HSE06 run on LaAgSb (No. 194) finished: density of states N(E) averaged over approximately E_F ± 0.2 eV = 0.536 states/eV per atom
HSE06+D3(BJ) run on BiSbAs2 (No. 160) finished: density of states N(E) averaged over approximately E_F ± 0.2 eV = 0.137 states/eV per atom, Hill shear modulus = 24.30 GPa, Hill-averaged Young's modulus = 60.72 GPa, C11 = 93.15 GPa, C12 = 29.15 GPa, C13 = 18.76 GPa
r2SCAN+SOC run on MoNi2Al (P4/mmm) finished: density of states N(E) averaged over approximately E_F ± 0.2 eV = 0.828 states/eV per atom
r2SCAN+rVV10 run on Ta2ZrVN4 (No. 99) (remark: not the ground state; doubtful) finished: density of states N(E) averaged over approximately E_F ± 0.2 eV = 0.491 states/eV per atom
optB88-vdW run on ScTiMn4 (No. 216) finished: density of states N(E) averaged over approximately E_F ± 0.2 eV = 1.252 states/eV per atom, degree of spin polarisation around E_F = 35.63 %, largest atomic spin magnetic moment = 0.497 μB
PBEsol run on ordered CdS0.25Se0.25Te0.5 (No. 25) finished: density of states N(E) averaged over approximately E_F ± 0.2 eV = 0.236 states/eV per atom
LDA run on TiMo5 (Cmmm) finished: density of states N(E) averaged over approximately E_F ± 0.2 eV = 0.588 states/eV per atom
PBEsol run on Ti6In2N (No. 123) finished: density of states N(E) averaged over approximately E_F ± 0.2 eV = 1.207 states/eV per atom, Hill shear modulus = 58.02 GPa, Hill-averaged Young's modulus = 152.7 GPa, C11 = 205.2 GPa, C12 = 121.6 GPa, C13 = 109.7 GPa
GFN1-xTB (tight binding) run on TiMoSSe3 (No. 156) (remark: doubtful: it relaxed to a cell whose proportions differ from the given one's by over 8%) finished: density of states N(E) averaged over approximately E_F ± 0.2 eV = 0.695 states/eV per atom
OFR2 run on Y2AgAl7 (No. 115) finished: density of states N(E) averaged over approximately E_F ± 0.2 eV = 0.364 states/eV per atom
LDA run on Y2Au3Si (No. 166) finished: density of states N(E) averaged over approximately E_F ± 0.2 eV = 0.633 states/eV per atom
HSEsol+SOC run on Ti3Nb3Ir2 (No. 155) finished: density of states N(E) averaged over approximately E_F ± 0.2 eV = 0.527 states/eV per atom
LDA run on Y2VCu3 (R-3m), on the lattice of Y2VIr3 finished: density of states N(E) averaged over approximately E_F ± 0.2 eV = 1.148 states/eV per atom, degree of spin polarisation around E_F = 5.47 %, largest atomic spin magnetic moment = 2.158 μB
PBEsol run on SrCa2Tl2As4 (No. 12) finished: density of states N(E) averaged over approximately E_F ± 0.2 eV = 0.080 states/eV per atom
PBEsol run on Ti3In5 (No. 47) finished: density of states N(E) averaged over approximately E_F ± 0.2 eV = 0.626 states/eV per atom, Hill shear modulus = 50.94 GPa, Hill-averaged Young's modulus = 129.7 GPa, Hill-averaged Poisson ratio = 0.273, longitudinal sound speed in the polycrystalline material = 4.614 km/s, transverse sound velocity v_t of the polycrystalline aggregate = 2.577 km/s
MS0 run on C40 vanadium disilicide, -1% biaxial strain parallel to (11-20) finished: density of states N(E) averaged over approximately E_F ± 0.2 eV = 0.509 states/eV per atom, strain energy per atom = 3.712 meV/atom, mean in-plane stress σ_∥ (positive = tensile) = -5.163 GPa
LDA run on Ru2Al3 (No. 139) finished: density of states N(E) averaged over approximately E_F ± 0.2 eV = 0.265 states/eV per atom
SG4 run on PtAu3 (No. 12) finished: density of states N(E) averaged over approximately E_F ± 0.2 eV = 0.404 states/eV per atom, average Fermi velocity = 7.598 10⁵ m/s
MS2 run on MgCuAl4 (No. 12) finished: density of states N(E) averaged over approximately E_F ± 0.2 eV = 0.348 states/eV per atom
optB86b-vdW run on LaCuGa2Al4 (No. 123), fixed LaAuGa2Al4 cell finished: density of states N(E) averaged over approximately E_F ± 0.2 eV = 0.279 states/eV per atom
HSE03 run on Sr2PdAgN (No. 123) finished: density of states N(E) averaged over approximately E_F ± 0.2 eV = 0.406 states/eV per atom
LDA run on VNi6Sn (No. 123) finished: density of states N(E) averaged over approximately E_F ± 0.2 eV = 0.727 states/eV per atom
r2SCAN+rVV10 run on Pb3Ge2Si (P3m1), on the lattice of Sn3Ge2Si finished: density of states N(E) averaged over approximately E_F ± 0.2 eV = 0.070 states/eV per atom
PBEsol run on Lu3Zn2Ga (No. 123), fixed Y3Zn2Ga cell finished: density of states N(E) averaged over approximately E_F ± 0.2 eV = 0.743 states/eV per atom, unscreened plasma energy averaged over polarisation directions = 4.140 eV, Drude plasma frequency for light polarized in the basal plane = 4.223 eV, unscreened plasma frequency along c = 3.968 eV, ⟨ρλ⟩ (orientational average) = 13.77 10⁻¹⁶ Ω m², basal-plane ρλ = 13.24 10⁻¹⁶ Ω m²
SG4 run on epsilon-Ti2N (P42/mnm) finished: density of states N(E) averaged over approximately E_F ± 0.2 eV = 0.476 states/eV per atom
LDA run on V6PdSi (Pm-3) finished: density of states N(E) averaged over approximately E_F ± 0.2 eV = 1.647 states/eV per atom, Hill shear modulus = 90.75 GPa, Hill-averaged Young's modulus = 240.2 GPa, C11 = 372.5 GPa, C12 = 153.4 GPa, C44 = 80.02 GPa
optB86b-vdW run on AuNi2Zn (No. 119) finished: density of states N(E) averaged over approximately E_F ± 0.2 eV = 1.051 states/eV per atom, average Fermi velocity = 2.423 10⁵ m/s
r2SCAN+SOC run on TiIrRhCd (No. 216) finished: density of states N(E) averaged over approximately E_F ± 0.2 eV = 0.230 states/eV per atom, average Fermi velocity = 3.725 10⁵ m/s
optB86b-vdW run on CoNiB2 (No. 31) finished: density of states N(E) averaged over approximately E_F ± 0.2 eV = 0.459 states/eV per atom
PBEsol+SOC run on ZrIrCuAl (No. 216) finished: density of states N(E) averaged over approximately E_F ± 0.2 eV = 0.708 states/eV per atom
r2SCAN run on Ag2SnGeAs2 (P1) finished: density of states N(E) averaged over approximately E_F ± 0.2 eV = 0.152 states/eV per atom
HSE06 run on Ti2CoIr3 (No. 166) finished: density of states N(E) averaged over approximately E_F ± 0.2 eV = 0.959 states/eV per atom